DFT results

compound  symmetry  case  functional  remark  result
SnO<sub>2</sub> in non-crystalline form  -  reaction Sn-O + HF → Sn-F + H-O of one molecule with one Sn-O bond, single reaction site picked for a low TS: breaking bond 1.93 Å, first shell of attacked Sn 5 O, first shell of leaving O 2 Sn, angle at leaving atom 141°  r2SCAN on r2SCAN+rVV10 geometries  the same calculation in r2SCAN+rVV10 missed its lab check on reaction energies; a learned potential made the glass; other bonds change too; the search is unsure in glasses with a metal; the molecule falls apart with no barrier; the attacked bond doesn't fully break  ΔE<sub>rxn</sub> (vs. free molecule + empty glass, negative = favourable) -1.46 eV
zinc-blende AlAs  F-43m  Mo on Al's site, charge +1, 2 unpaired electrons, no free-carrier scattering, 1e20 defects/cm³  r2SCAN + T-matrix and Boltzmann transport  this method missed its lab check on dopants that give free carriers; the defect's scattering is probably a little low; leaves out scattering by the defect's spin or reorientation  average defect scattering rate of 0.5 THz phonons from the force-constant difference alone 0.0092 ns⁻¹; average defect scattering rate of 1 THz phonons from the force-constant difference alone 0.16 ns⁻¹; average defect scattering rate of 1.5 THz phonons from the force-constant difference alone 0.93 ns⁻¹; average defect scattering rate of 2 THz phonons from the force-constant difference alone 3.4 ns⁻¹; average defect scattering rate of 3 THz phonons from the force-constant difference alone 27 ns⁻¹; average defect scattering rate of 4 THz phonons from the force-constant difference alone 32 ns⁻¹
amorphous SiO<sub>2</sub> surface with an OH density of 4.1 nm⁻²  -  reaction O-H* + Ru(dmpd)2 → O-Ru(dmpd)* + Hdmpd (Ru(dmpd)2 = bis(2,4-dimethylpentadienyl)ruthenium) at a full inhibitor layer of (dimethylamino)trimethylsilane (bound by SiMe3(NMe2) + H* → SiC3H9* + C2H7N; 2.8 per nm²), less one molecule per cell,, slab cell with a surface area of 1.45 nm²  optB88-vdW//r2SCAN+rVV10  not checked against measurements; one patch of a glass that a learned potential made; the slab has a lower form  ΔE‡ relative to the separated reactants 0.21 eV; activation energy from the adsorbed state 1.23 eV; increase in TS energy caused by the inhibitor, relative to the uninhibited surface, each at its best site 0.48 eV; reaction energy with the products still adsorbed, referenced to the separated reactants -0.16 eV; reaction energy to the fully separated products, referenced to the separated reactants 0.71 eV
near-interface Sn_Ga with added F in a-SiO<sub>2</sub>/a-InGaZnO<sub>4</sub> (model 2)  -  within non-crystalline InGaZnO<sub>4</sub>, 2.5 Å from interface no. 1  HISS  one site in one model; one charge is only metastable; includes a wider rearrangement of the stack; the same calculation in HSE06 missed its lab check  thermodynamic transition level ε(+1/0) relative to the valence band maximum of amorphous InGaZnO<sub>4</sub> -1.60 eV
the gas-phase dissociative ionization e⁻ + AlCpH → AlCp + H⁺ + 2 e⁻  -  -  B2GP-PLYP-D3(BJ)//ωB97X-D3(BJ)  not checked against measurements  thermochemical reaction threshold ΔE(0 K) 14.68 eV
a-GaZnO (Ga:Zn = 5:1)  -  Ga atom (bonded to 5 O; 3.45 Å from the defect) at interstitial H (charge -1; as a hydroxyl; nearest metals Ga at 2.6 Å, Zn at 2.7 Å, Ga at 3.1 Å, Ga at 3.2 Å and Ga at 3.3 Å)  r2SCAN  such values missed their lab check; a learned potential made the glass; metals trap two of the electrons, and in HSE06 such forms are almost never as stable as charge +1; includes a lasting rearrangement of the glass  ⁷¹Ga NMR quadrupolar coupling parameter C_Q -12.0 MHz; asymmetry parameter η of the electric field gradient tensor 0.28
magnesium and zirconium co-doped GaN, hexagonal BN-like polymorph with planarity enforced, 4.17% and 4.17% of cation sites respectively  -  no applied stress, one SQS realization with cell contents Ga<sub>44</sub>Mg<sub>2</sub>Zr<sub>2</sub>N<sub>48</sub>  r2SCAN  not checked against measurements  relative energy (wurtzite phase = 0) 421.2 meV per formula unit
bare MgO(100)  -  recoil ejection of Mg from the surface, kick along the outward normal to the Mg atom, which has 5 Mg-O bonds to the surface and lies 0.04 Å below the highest atom, 1.41 nm² cell at 0 K  r2SCAN  not checked against measurements  frozen-geometry removal energy E<sub>rem</sub> of neutral Mg 11.17 eV
reaction Al(MeCp)Cl* → Al(MeCp)* + Cl* on Al/Sc-terminated Al3Sc(111)  -  -  RPBE//rev-vdW-DF2  this method puts whole depositions too far uphill  reaction energy with each species adsorbed separately -0.40 eV
amorphous TiO<sub>2</sub> surface with an OH density of 4.1 nm⁻²  -  tris(acetylacetonato)ruthenium adsorbed, at a gas pressure of 10 Pa, in a 1.46 nm² simulation cell  transition-state theory on HSE06-D3(BJ)//r2SCAN+rVV10  not checked against measurements; a lower, reacted state exists; one patch of a glass that a learned potential made  log10(equilibrium coverage) of the molecularly adsorbed species at 250 °C, as a fraction of sites and with reactions neglected -1.1
B1-phase Al<sub>0.67</sub>Sc<sub>0.33</sub>N with Gd occupying 8.33% of cation sites  -  no applied stress, one SQS realization with cell contents Al<sub>28</sub>Sc<sub>16</sub>Gd<sub>4</sub>N<sub>48</sub>  r2SCAN+rVV10  this method missed its lab check  relative energy (wurtzite phase = 0) 159.4 meV per formula unit
α-Al<sub>2</sub>O<sub>3</sub>  R-3c, #167  antimony replacing aluminum, 1×10²⁰ cm⁻³ defects in the -2 charge state, Sb displaced from the lattice site on relaxation, without phonon–carrier scattering  HSE06 (partly with r2SCAN force constants) + T-matrix and Boltzmann transport  the same calculation in r2SCAN missed its lab check on dopants that give free carriers; the defect's scattering is probably a little low; the change in the bonds probably reaches beyond the atoms calculated  average defect scattering rate of 2 THz phonons from the force-constant difference alone 2.9 ns⁻¹; average defect scattering rate of 3 THz phonons from the force-constant difference alone 16 ns⁻¹; average defect scattering rate of 4 THz phonons from the force-constant difference alone 62 ns⁻¹; average defect scattering rate of 6 THz phonons from the force-constant difference alone 350 ns⁻¹; average defect scattering rate of 8 THz phonons from the force-constant difference alone 250 ns⁻¹; average defect scattering rate of 12 THz phonons from the force-constant difference alone 290 ns⁻¹
amorphous oxide with a metal composition of In:Ga:Zn = 5:1:6  -  In atom (bonded to 5 O; 3.77 Å from the defect) at interstitial H (charge -1; as a hydroxyl; nearest metals In at 2.5 Å, In at 2.6 Å, Zn at 2.6 Å, Zn at 2.7 Å and In at 2.9 Å)  r2SCAN  such values missed their lab check, which had only other elements; a learned potential made the glass; it may ionize in a larger cell; metals trap two of the electrons, and in HSE06 such forms are almost never as stable as charge +1; includes a lasting rearrangement of the glass  QCC C_Q for In-115 264 MHz; asymmetry parameter η of the electric field gradient tensor 0.66
H_i in amorphous In<sub>2</sub>O<sub>3</sub>  -  sample average  HSE06  a learned potential made the glass; not checked against measurements; the RPA puts such levels lower in energy; some of its traps are shallow in r2SCAN, and may ionise in a larger cell  (+1/-1) charge transition level below the conduction band minimum, between the most stable site of each charge state -0.98 eV
As dangling-bond centre with one As, one Ga and one In neighbour near the interface of Al<sub>2</sub>O<sub>3</sub> and As-terminated In<sub>0.5</sub>Ga<sub>0.5</sub>As(001)  -  1.3 Å into the In0.5Ga0.5As from interface 1, the upper As-terminated (001) face of In0.5Ga0.5As against Al2O3, total charge +1, reaction: As-H + H in a bond of the channel → bare As + H2  r2SCAN  one path at one site in one model; the bonds that change differ from those named; the reactants have a lower arrangement; a lower spin state wasn't relaxed; only H's modes are counted; not checked against measurements  ΔZPE of the forward barrier for H -0.117 eV; change in forward barrier height due to zero-point energy, deuterated -0.082 eV; zero-point vibrational energy correction to the reverse activation barrier, ordinary hydrogen (¹H) -0.080 eV; zero-point energy correction to the reverse barrier for deuterium -0.057 eV; ZPE correction to ΔE<sub>rxn</sub> with ordinary hydrogen (protium) -0.036 eV; zero-point energy contribution to ΔE of reaction, with deuterium -0.026 eV
diffusion of subsurface F toward the stepped Mo(321) surface  -  1.8 × 10¹⁴ F atoms/cm², migration from the most favorable site 2.15–4.3 Å deep to the most favorable one no deeper than 2.15 Å  BEEF-vdW + harmonic transition-state theory on rescaled rev-vdW-DF2 geometries and vibrations  not checked against measurements  log₁₀(k/s⁻¹) at 200 °C 11.1; log₁₀(k/s⁻¹) at 300 °C 11.4; log₁₀(k/s⁻¹) at 400 °C 11.7
a-InGaO (In:Ga = 3:1)  -  Ga atom (bonded to 4 O; 3.52 Å from the defect) at an O vacancy holding one H (charge +1; as H on metal; the missing O was bonded to 1 In and 2 Ga; nearest metals Ga at 1.7 Å, In at 2.2 Å, Ga at 2.4 Å, Ga at 2.7 Å and Ga at 3.5 Å)  r2SCAN  not checked against measurements; a learned potential made the glass; without the cell's charged background, about 0.2 eV higher per unit of positive charge; with the core hole its sign may differ  initial-state Ga 1s core-level shift (CLS) from the mean Ga binding energy in the defect-free film 0.10 eV; defect-induced initial-state shift in the Ga 1s binding energy of the same atom 0.02 eV
zinc-blende Si<sub>0.5</sub>Ge<sub>0.5</sub>  -  silicon vacancy, chemically ordered alloy, total spin moment of 2 μ_B in the -2 charge state and 1 μ_B in the -3 charge state  r2SCAN  the spin is unsure; one charge would lose its carrier to a band; such values missed their lab check  reorganisation energy λ for q = -2, starting at the q = -3 equilibrium geometry 0.08 eV; mean number of phonons emitted (Huang–Rhys factor) on relaxing in charge state -2 from the charge -3 geometry 6.1; effective phonon energy at charge -2, -2/-3 configuration coordinate 13 meV; reorganisation energy λ for q = -3, starting at the q = -2 equilibrium geometry 0.07 eV; mean number of phonons emitted (Huang–Rhys factor) on relaxing in charge state -3 from the charge -2 geometry 4.5; effective phonon energy at charge -3, -2/-3 configuration coordinate 14 meV
isolated neutral Ne–Ag atom pair  -  lowest unrestricted SCF solution located  scalar-relativistic r2SCAN  -  net number of unpaired electrons at 1.1 Å 1; net number of unpaired electrons at 1.2 Å 1; net number of unpaired electrons at 1.3 Å 1; net number of unpaired electrons at 1.4 Å 1; net number of unpaired electrons at 1.5 Å 1; net number of unpaired electrons at 1.6 Å 1
cristobalite-like GeSe2  I-42d  B on Se's site, with the pure elements as reservoirs  rev-vdW-DF2 with HSE06 band edges  not checked against measurements  formation energy (E<sub>F</sub> = E<sub>g</sub>/2) 2.48 eV; most stable charge state with the Fermi level at midgap -1 e
Al7BN8  Cm  H on N's site, an ordered alloy, on the 2a site with 1 B + 3 Al neighbours at a mean 1.83 Å  HSE06  a charge may not be stable; the carriers may be the host's own; the host's gap may be too narrow  (0/1-) CTL above the VBM 4.60 eV; (0/1-) CTL below the CBM 0.46 eV; (1-/2-) CTL above the VBM 4.79 eV; (1-/2-) CTL below the CBM 0.26 eV
CH<sub>2</sub>C(CH)O/Ni(111) adsorption system  -  -  rev-vdW-DF2  -  shortest C–Ni bond length between adsorbate and surface 1.92 angstrom; shortest O–Ni bond length between adsorbate and surface 1.97 angstrom; d<sub>max</sub>(C-H) within the adsorbate 1.11 angstrom; largest C-C bond length inside the adsorbate 1.48 angstrom; C–O bond distance in the adsorbate 1.35 angstrom
baddeleyite-type HfO<sub>2</sub>  -  cobalt interstitial defect, charge +3, spin 1, about Ci symmetry, nucleus: O with 1 Co at 1.84 Å and 3 Hf at 2.19 to 2.28 Å, 1.84 Å from the atom with the most spin, mean of 2 alike  DD-PBE0 on HSE06 geometries  -  isotropic hyperfine interaction with the oxygen-17 nucleus -2.63 MHz; electron–nuclear dipolar coupling constant T for ¹⁷O (A∥ = A<sub>iso</sub> + 2T) -3.32 MHz; nuclear quadrupole coupling constant of ¹⁷O -5.18 MHz; site spin magnetisation (Voronoi-cell integration) -0.004 electrons
single Rh atom on Se-deficient freestanding monolayer InSe, one Se atom removed from the top surface  -  where the adatom comes to rest after approaching the upper face  r2SCAN+rVV10  -  Bader partial charge of rhodium -0.42 e; Hirshfeld magnetic moment of Rh 0.78 μB; net magnetic moment (spin) 1 μB; closest Rh–In distance 2.58 angstrom